Calculations on wurtzite ZnO with Na on 4.17% of the cation sites and Ga on 4.17% of the cation sites (stress-free, one quasi-random Zn44Na2Ga2O48 cell) with r²SCAN+rVV10 yield a mean Born effective charge of Zn (perpendicular to c) of 2.08 e, a mean Born effective charge of Zn (along c) of 2.12 e, a mean Born effective charge of Na (perpendicular to c) of 1.01 e, a mean Born effective charge of Na (along c) of 1.05 e, a mean Born effective charge of Ga (perpendicular to c) of 2.75 e and a mean Born effective charge of Ga (along c) of 2.79 e.
With r²SCAN+rVV10, we obtain for Zr-doped wurtzite Zn₀.₆₇Mg₀.₃₃O with Zr on 2.08% of cation sites and charge-compensating vacancies on 2.08% of cation sites (zero pressure, one Zn₃₀Mg₁₆ZrO₄₈ SQS) a mean Born effective charge of Zn (perpendicular to c) of 2.01 e, a mean Born effective charge of Zn (along c) of 2.05 e, a mean Born effective charge of Mg (perpendicular to c) of 1.89 e, a mean Born effective charge of Mg (along c) of 2.01 e, a mean Born effective charge of Zr (perpendicular to c) of 4.03 e and a mean Born effective charge of Zr (along c) of 4.76 e.